{"compound": "Ba7B4Se13", "space_group": "C2/c", "method": "r2SCAN+rVV10", "magnetic moment [μB per atom]": 0.00}
{"compound": "Al6WGe", "space_group": "Pm-3", "method": "DFT-r2SCAN", "magnetic moment [μB per atom]": 0.00}
{"compound": "AgSbTe2", "space_group": "R-3m", "method": "DFT-r2SCAN", "magnetic moment [μB per atom]": 0.00}
{"compound": "Ba3Fe3Ge2NbO14", "space_group": "P321", "method": "r2SCANh", "remark": "the magnetic order is undecided", "magnetic moment [μB per atom]": 0.22}
{"compound": "Sr3N2", "space_group": "Ia-3", "method": "DFT-r2SCAN", "magnetic moment [μB per atom]": 0.00}
{"compound": "La2AlSb4", "space_group": "P-4m2", "method": "r2SCAN+rVV10", "magnetic moment [μB per atom]": 0.00}
{"compound": "ordered Hf0.875Ti0.125O2", "space_group": "P1", "method": "r2SCAN+rVV10", "magnetic moment [μB per atom]": 0.00}
{"compound": "Zr4CN", "space_group": "C2/m", "method": "DFT-r2SCAN", "remark": "the magnetic order is undecided", "magnetic moment [μB per atom]": 0.21}
{"compound": "Cu3PSe4", "space_group": "P-43m", "method": "DFT-r2SCAN", "magnetic moment [μB per atom]": 0.00}
{"compound": "AlLaCa", "space_group": "P63/mmc", "method": "DFT-r2SCAN", "magnetic moment [μB per atom]": 0.00}
{"compound": "PdCs2C2", "space_group": "P-3m1", "method": "DFT-r2SCAN", "magnetic moment [μB per atom]": 0.00}
{"compound": "CoHg8Ag8Sb7Se16", "space_group": "P1", "method": "r2SCAN+rVV10", "magnetic moment [μB per atom]": 0.00}
{"compound": "AlGaBaO4", "space_group": "C2", "method": "DFT-HSE06", "magnetic moment [μB per atom]": 0.00}
{"compound": "SnPbO4", "space_group": "Cmmm", "method": "DFT-HSE06", "magnetic moment [μB per atom]": 0.00}
{"compound": "FeTaSi", "space_group": "Pnma", "method": "DFT-r2SCAN", "magnetic moment [μB per atom]": 0.00}
{"compound": "CaAl2Se4", "space_group": "Cccm", "method": "DFT-r2SCAN", "magnetic moment [μB per atom]": 0.00}